formula & system & theory & remark & result \\
\hline
in-diffusion of O at N-terminated ε-TaN(10-11) & the most weakly bound atom of an adsorbed layer of 4.8 O atoms/nm² (4 per cell), with the others left on the surface, from its most stable site up to 2.15 Å deep to that 2.15 to 4.3 Å deep & BEEF-vdW + harmonic transition-state theory on rescaled rev-vdW-DF2 geometries and vibrations & not checked against measurements; metastable, as a structure with another adatom moved lies lower; the saddle leads to a state with a displaced host atom & log10 k (k in s⁻¹) at 200 °C -14.3; log10 k (k in s⁻¹) at 300 °C -9.5; log10 k (k in s⁻¹) at 400 °C -6.1 \\
OSG (SiCOH) with one methyl group per Si atom (modeled as Si22C22O33H66) & reaction Si-O + CH3OH → Si-OCH3 + H-O of one molecule with one Si-O bond, at one 1.63 Å bond picked for a low product, with the attacked Si bonded to 4 O, and the leaving O to 2 Si at an angle of 128° to the bond & transition-state theory on r2SCAN+rVV10 & not checked against measurements; the glass is a bond-switching model; may be several orders of magnitude too high; no tunnelling or back reaction & log₁₀ k (k in s⁻¹, from the reactant complex, 25 °C) -15.9; log10 per-bond rate (s⁻¹, equilibrated with 1 bar of gas, 25 °C) -24.3 \\